DFT results

Antimony replacing silicon (Sb_Si) in orthorhombic NiSi (space group Pnma) was studied in DFT (PBEsol) (remark: not checked against measurements), where its algebraically smallest eigenvalue of P_ij, the elastic dipole tensor (positive if the crystal expands) equals 9.9 eV, its intermediate principal elastic dipole component (sign convention: positive = expansive) equals 12.6 eV and its P_1 (elastic dipole principal values ordered P_1 ≥ P_2 ≥ P_3, positive for dilatation of the crystal) equals 12.9 eV.
Within transition-state theory on r²SCAN+rVV10, the reaction Ru(EtCp)(dmpd) → Ru(EtCp)* + dmpd* (Ru(EtCp)(dmpd) = (2,4-dimethylpentadienyl)(ethylcyclopentadienyl)ruthenium) at a full inhibitor layer of trimethoxy(propyl)silane (bound by Si(nPr)(OMe)3 → SiC5H13O2* + CH3O*; 1.7 per nm²) on bare TiN(100) (1.78 nm² cell, gas at 10 Pa) (remark: not checked against measurements; a structure isn't fully relaxed; from a constrained structure, not a true saddle; its electronic state is in doubt; with estimated vibrations) is found to have a log10 of the frequency factor for reaction of the adsorbed molecule in s⁻¹ at 250 °C of 13.6 and a log10 k_fwd (k_fwd in s⁻¹, adsorbed reactant) at 250 °C of -35.8.
The vacancy-aluminum pair (V_Ga–Al_Ga) in gallium nitride GaN (charge -1, spin 1, about C1 symmetry, nucleus: N with 3 Ga at 1.92 to 1.93 Å, with the most spin, mean of 2 alike) was studied in r²SCAN on HSE06 geometries, where its ¹⁴N quadrupole coupling constant e²qQ/h equals 3.53 MHz and its site spin magnetisation (Voronoi-cell integration) equals 0.774 electrons.
An O atom (neighbours Ga at 1.86 Å (which has 5 O), In at 2.02 Å (6 O), In at 2.11 Å (6 O)) in amorphous InGaZnO4 (defect-free, quenched sample 6, 1 eV broadening, energy scale calibrated to ZnO's measured peak) was studied in LAK with a full core hole on r²SCAN geometries (remark: not checked against measurements; a learned potential made the glass), where its peak absorption cross section at the oxygen K edge (1st peak out of 2) equals 0.94 Mb and its O K-edge absorption cross section at the 2nd of 2 peaks equals 0.36 Mb.
Within PBE0-D3(BJ)//ωB97X-D3(BJ), the gas-phase reaction CH3CH2SH + cyclo[OSiH2OSiH2OSiH2] → CH3CH2SSiH2OSiH2OSiH2OH (second reactant: a molecular model of a siloxane ring of three Si; surface modeled: silica) (remark: not checked against measurements) is found to have an enthalpy barrier at 298 K with respect to the free reactants on the singlet potential energy surface of 112.3 kJ mol⁻¹.
Beryllium replacing aluminum (Be_Al) in monoclinic gallium aluminum nitride GaAl7N8 (space group Cm) (chemically ordered alloy, 4b site, 4 N neighbors, mean bond length 1.89 Å) was studied in r2SCAN meta-GGA, where its number of unpaired electrons per defect of charge 0 equals 1 and its number of unpaired electrons per defect of charge -1 equals 0.0.
the aqueous cleavage of the Si-O bond of SiF3-OH by OH⁻ (plus 3 explicit H2O, etchant conc. 1 M, proceeding associatively) was studied in ωB97M-V/SMD//B3LYP-D4 (remark: this method missed its lab check), where its electronic energy ΔE of the prereaction complex referenced to the free reactants equals -118.0 kJ mol⁻¹, its electronic energy of the first transition structure (Si–O formation accompanied by 2 H transfers) measured from the reactants at infinite separation equals -66.8 kJ mol⁻¹, its electronic energy of adduct IM1 with respect to the separated reactants equals -158.3 kJ mol⁻¹, its electronic energy of the second transition state (formation of the Si–O bond) with respect to the isolated reactants equals -121.5 kJ mol⁻¹, its electronic energy ΔE of intermediate 2 (adduct) referenced to the free reactants equals -126.1 kJ mol⁻¹ and its E(TS3) − E(separated reactants) for the step with 2 H transfers equals -74.2 kJ mol⁻¹.
An In atom (bonded to 5 O; to 6 O without the defect; 2.23 Å from the defect) at an O vacancy holding one H (charge +1; as H on metal; the missing O was bonded to 4 In; nearest metals In at 2.1 Å, In at 2.2 Å, In at 2.2 Å, In at 2.4 Å and Zn at 3.5 Å) in amorphous In-Zn-O with In:Zn = 1:1 was studied in HSE06 on r²SCAN geometries (remark: such values missed their lab check, which had only other elements; a learned potential made the glass), where its quadrupole coupling constant C_Q of ¹¹⁵In equals -223 MHz.
Within ωB97M-V//r²SCAN+rVV10, the reaction [C4H10O3Si]H* + Ru(EtCp)2 → [C4H10O3Si]Ru(EtCp)* + EtCpH (Ru(EtCp)2 = bis(ethylcyclopentadienyl)ruthenium) at a full inhibitor layer of butyltrihydroxysilane (bound by Si(nBu)(OH)3 → SiC4H11O3* + H*; 2.8 per nm²), less one molecule per cell, on amorphous SiO2 with a methylated surface, used as a model of SiOCH, having 2.8 Si-CH3 and 1.4 OH per square nanometer (surface cell area 1.45 nm²) (remark: not checked against measurements; one patch of a glass that a learned potential made; the separated products may be too high; the slab may have a lower form) is found to have a ΔE_r for non-interacting reactants going to non-interacting products of 1.67 eV.
The reaction Si-CH3 + NH3 → Si-NH2 + CH4 of one molecule with one Si-CH3 bond in a-SiC:H with 42 at.% H (modeled as Si40C44H60) (at one 1.85 Å bond picked for a low transition state, with the attacked Si bonded to 4 C, and the leaving C to 3 H and 1 Si at angles of 105°, 111° and 116° to the bond, in the product) was studied in r²SCAN+rVV10 (remark: the glass is a bond-switching model), where its Bader effective charge of the Si being attacked equals 2.88 e and its QTAIM charge of the molecule's N atom equals -1.64 e.
Within r²SCAN+rVV10, a surface Ir atom (bonded to 9 Ir, and to C of the adsorbate; 0.2 Å above the adsorbate-free surface's top heavy atom; one of 2 alike) beside intact adsorbed W(CO)6 on bare (111)-oriented iridium surface (surface concentration Γ = 0.98 nm⁻²) (remark: at best metastable, as a reacted form is lower) is found to have a minimum bond distance r_min(Ir–Ir) of 2.73 Å, a longest Ir–Ir bond length of 2.83 Å and a distance from surface Ir to the bonded C atom of the adsorbate of 1.95 Å.
Within r²SCAN ΔSCF on r²SCAN+rVV10 geometries, fluorinated α-Al2O3(0001), with 5.1 terminal F and 5.1 bridging F per nm² (remark: its lab check passed, but had no case like this) is found to have a bulk-like O 1s binding energy at about 6 Å depth (vacuum-level reference, calibrated using one measured line) of 539.51 eV.
Within detailed balance with unit sticking on optB88-vdW//rev-vdW-DF2, H2O surface species on a NbSi2(10-12) slab with silicon termination (remark: the same calculation in rev-vdW-DF2 missed its lab check on binding energies) is found to have a log10(k_des/s⁻¹) at 200 °C of 10.6, a log10(k_des/s⁻¹) at 300 °C of 11.3 and a log10(k_des/s⁻¹) at 400 °C of 11.7.
gaseous TeO2F⁺ (singlet, rearranged, cation of: fluorodioxotellurium) was studied in ωB97X-D3(BJ), where its charge on the Te atom from Hirshfeld population analysis (HPA) equals 1.19 e, its Hirshfeld partial charge on each oxygen atom equals -0.05 e and its charge on the F atom from Hirshfeld population analysis (HPA) equals -0.09 e.
Within RPBE + harmonic transition-state theory on rescaled r²SCAN geometries and vibrations, migration of the fluorine interstitial in tetragonal iridium oxide IrO2 (space group P4_2/mnm) (along the fastest direction [001], p(F2) = 1 bar, assuming a dilute solution and no compound formation) (remark: not checked against measurements) is found to have a log₁₀[Φ/(atoms m⁻¹ s⁻¹)] at 100 °C of -17.8, a log₁₀[Φ/(atoms m⁻¹ s⁻¹)] at 400 °C of -1.7 and a log₁₀[Φ/(atoms m⁻¹ s⁻¹)] at 800 °C of 5.8.
The hydrogen-scandium pair (H_i–Sc_Hf) in baddeleyite-type HfO2 (spin-polarized, total moment 1 μB at charge state -1 and 0 μB at charge state -2) was studied in HSE06 hybrid DFT (remark: one charge is never the lowest (negative U); the pair isn't bound at some charges; one vibration describes it poorly; the host also self-traps holes; such values missed their lab check), where its photoluminescence linewidth at 0 K for recombination of a valence-band hole with the defect in charge state -2 equals 0.51 eV.
Within HISS, rhodium replacing silicon (Rh_Si) in β-Si3N4 (space group P6_3/m) (spin-polarized, total moment 1 μB at charge state -4 and 0 μB at charge state -5) (remark: an unsure charge correction; this method missed its lab check) is found to have a (4-/5-) defect level above the top of the valence band of 6.37 eV and a (4-/5-) defect level below the bottom of the conduction band of 0.25 eV.
ZrO2, polar orthorhombic Pca21 structure, O sublattice 3.12% vacant with no charge compensation (fully relaxed (zero stress), Zr32O62 supercell, single ferroelectric domain, Voigt axes 1 ∥ long lattice vector and 3 ∥ P counted from fluorite) was studied in HSE06 hybrid DFT (remark: not checked against measurements), where its stiffness coefficient C44 equals 89 GPa, its stiffness coefficient C55 equals 84 GPa and its stiffness coefficient C66 equals 123 GPa.
Within rev-vdW-DF2, titanium cluster (n = 2) on a monolayer WSe2 support (most favorable adsorption geometry found, cluster unreacted with the surface) (remark: the same calculation in r2SCAN+rVV10 missed its lab check) is found to have an energy per atom to break the cluster up completely into isolated adatoms on the surface of 0.65 eV, a detachment energy of one atom to an isolated adatom of 1.31 eV, an energy per metal atom referenced to the bulk phase of the metal of 2.96 eV and an E_b = (E_slab + n E_atom − E_cluster/slab)/n of 2.43 eV.
The reaction Cl* + H* → HCl(g) (recombinative desorption) at two bonded surface atoms (Ge-Cl and Sn-H) on otherwise hydrogen-terminated Ge(110) surface (1.36 nm² supercell) was studied in transition-state theory on HSE06-D3(BJ)//r²SCAN+rVV10 with a ωB97M-V cluster correction (remark: r2SCAN+rVV10 missed its lab check on barriers), where its log10 of the rate coefficient for crossing the barrier, in s⁻¹, at 300 °C equals -4.6, its log10 of the rate coefficient for crossing the barrier, in s⁻¹, at 400 °C equals -2.0 and its log10 of the rate coefficient for crossing the barrier, in s⁻¹, at 500 °C equals 0.0.
the aqueous reaction HOOCCOOH + Sn(OH)3(OIn(OH)2(H2O)) → Sn(OH)3(OC(O)(C(O)(OH))) + In(OH)3(H2O) (in pure water, 1 M undissociated molecules, continuum solvation only) was studied in PBE0-D3(BJ)/SMD//B3LYP-D4 (remark: checked against only a few measurements), where its Gibbs free energy of reaction at 25 °C equals -1.7 kJ mol⁻¹.
the reaction of adsorbed Ru(CH2CHCHCH2) with adsorbed O to give adsorbed Ru and adsorbed CH2CHCHCH2O on the (0001) surface of ruthenium was studied in harmonic transition-state theory on optB88-vdW//rev-vdW-DF2 (remark: the same calculation in rev-vdW-DF2 missed its lab check on barriers), where its log10 of the forward rate constant in s⁻¹ at 200 °C, per site at unit coverages equals -7.9, its log10 of the forward rate constant in s⁻¹ at 300 °C, per site at unit coverages equals -4.2, its log10 of the forward rate constant in s⁻¹ at 400 °C, per site at unit coverages equals -1.5 and its common logarithm of the rate constant of the back reaction in s⁻¹ per site, at 300 °C and unit coverages equals 3.2.
Within LAK ΔSCF on r²SCAN geometries, an O atom (neighbours Ga at 1.83 Å (which has 4 O), In at 2.10 Å (6 O), In at 2.20 Å (6 O)) in non-crystalline In–Ga–Zn oxide with [In]:[Ga]:[Zn] = 3:2:1 (defect-free, melt-quenched sample 2) (remark: not checked against measurements; a learned potential made the glass) is found to have an O 1s core-level binding energy shift relative to the O average in the defect-free film of -0.29 eV.
the dissociation of gaseous GaH2(NiPr2) into GaH2 and NiPr2 was studied in PBE0-D3(BJ)//ωB97X-D3(BJ) (remark: not checked against measurements), where its bond dissociation energy at 0 K equals 3.23 eV.
A C atom (in C4H8O; bonded to 3 H and C) of reacted butanal (inserted into a surface Si-Si bond) on OH- and H-passivated Si(100)-2×1 (one of each per dimer, OH lining one side of the row and H the other) (surface concentration Γ = 0.85 nm⁻²) was studied in r²SCAN ΔSCF on r²SCAN+rVV10 geometries (remark: other products may be lower), where its C 1s core ionization energy (relative to the vacuum level of the surface with no adsorbate, calibrated using one experimental peak) equals 289.46 eV.
Molybdenum replacing boron (Mo_B) in c-BP (q = -1, n_def = 1 × 10²⁰ cm⁻³, no scattering by free carriers) was studied in PBEsol (partly with r²SCAN force constants) + T-matrix and Boltzmann transport (remark: the same calculation in r2SCAN missed its lab check on dopants that give free carriers; from a small supercell, whose images affect the defect strongly), where its average phonon-defect scattering rate at 1.5 THz equals 0.52 ns⁻¹, its average phonon-defect scattering rate at 2 THz equals 2.2 ns⁻¹, its average phonon-defect scattering rate at 3 THz equals 56 ns⁻¹, its average phonon-defect scattering rate at 4 THz equals 340 ns⁻¹, its average phonon-defect scattering rate at 6 THz equals 110 ns⁻¹ and its average phonon-defect scattering rate at 8 THz equals 150 ns⁻¹.
Within rev-vdW-DF2 on r²SCAN+rVV10 geometries, Sb single atom + V_Se(top) + V_Se(bottom), nearest pair, in free-standing 1T-PtSe2 monolayer (remark: the same calculation in r2SCAN+rVV10 missed its lab check; may not be converged) is found to have a binding energy at the global-minimum site with respect to the free atom, positive if bound of 4.13 eV, a saddle-point energy for permeation relative to the free atom of -2.51 eV, a ΔE at the most stable site, relative to an adatom on the defect-free sheet of -2.88 eV and an E_TS for penetration vs. adatom on the pristine sheet of -1.25 eV.
O on C's site in 4H-SiC (space group P63mc) (on the 2b site with 4 Si neighbours at a mean 1.88 Å) was studied in r²SCAN with HSE06 band edges (remark: the host's gap may be too narrow), where its (2+/1+) defect level above the top of the valence band equals 2.16 eV, its (2+/1+) defect level below the bottom of the conduction band equals 0.98 eV, its (1+/0) defect level above the top of the valence band equals 2.64 eV and its (1+/0) defect level below the bottom of the conduction band equals 0.50 eV.
An O atom (bonded to 3 Ga; 2.07 Å from the defect) at an O vacancy (charge +2; the missing O was bonded to 1 In and 2 Ga; nearest metals Ga at 1.8 Å, In at 2.3 Å, Ga at 2.7 Å, Ga at 2.8 Å and In at 3.2 Å) in amorphous In-Ga oxide (In:Ga = 1:1) was studied in LAK on r²SCAN geometries (remark: such values missed their lab check; a learned potential made the glass; includes a lasting rearrangement of the glass), where its ¹⁷O quadrupole coupling C_Q (eQV_zz/h) equals 4.85 MHz.
Within B3LYP-D4/C-PCM, the aqueous oxidation of the Si-H bond of Si(SiH3)3-H (a cluster model of silicon) by H2O2 with HCl (concerted oxidation pathway, 3 extra explicit waters, 1 mol L⁻¹ pre-associated etchant) (remark: this method missed its lab check) is found to have a Gibbs free energy at 25 °C of the upper point relative to the lower point (points taken from the ωB97M-V barrier) of 114.4 kJ mol⁻¹.
Within r²SCAN+rVV10, a single aluminum adatom on Al(111) under a 1.5% biaxial tensile strain is found to have a nearest-neighbor Al distance at the saddle point of the minimum-barrier hop of 2.61 Å, a height above the topmost atom of the clean surface at the saddle point of the lowest-barrier hop of 1.99 Å, a net atomic charge from Bader analysis at the saddle of the easiest hop of 0.14 e and a magnitude of the adatom's Hirshfeld magnetic moment (spin only) at the easiest hop's transition state of 0.00 Bohr magnetons.
Within HSE06 on r²SCAN geometries, an O atom (bonded to 4 In; 3.24 Å from the defect) at an O vacancy (charge +2; the missing O was bonded to 3 In and 1 Ga; nearest metals In at 2.4 Å, In at 2.4 Å, In at 2.7 Å, Ga at 3.0 Å and Ga at 3.5 Å) in amorphous In-Ga oxide (In:Ga = 3:1) (remark: such values missed their lab check; a learned potential made the glass; includes a lasting rearrangement of the glass) is found to have a ¹⁷O quadrupole coupling C_Q (eQV_zz/h) of -2.18 MHz.